At the TASK level, a Ge dangling bond (backed by three O) near the interface of GeO2 on Ge(001) (3.6 Å into the amorphous GeO2 from interface 2) (remark: one site in one model; one charge is only metastable; not converged with the cell's size; the same calculation in HSE06 missed its lab check) shows a thermodynamic transition level ε(+1/0) relative to the Ge valence band maximum of -0.46 eV.

At the HSE06 level, near-interface Ge dangling bond (back bonds: 2 Ge, 1 O) in Al<sub>2</sub>O<sub>3</sub> on Ge(001) (0.2 Å into the Ge from interface 2, the lower (001) face of Ge against Al2O3) (remark: one site in one model; this method failed its lab check on Si and SiC) shows a thermodynamic transition level ε(+1/-1) relative to the Ge valence band maximum of 0.25 eV, a (+1/-1) charge transition level below the CBM of Ge of 0.41 eV, an E<sub>t</sub> − E<sub>v</sub> (+1/-1), a-Al<sub>2</sub>O<sub>3</sub> of 2.51 eV and a CTL (+1/-1) depth below the a-Al<sub>2</sub>O<sub>3</sub> CBM of 2.93 eV.